Na₂InBiI₆ in R3, Hf-on-Bi substitution (HfBi), 1 in 4 by r²SCAN -> substitution energy -1.14 eV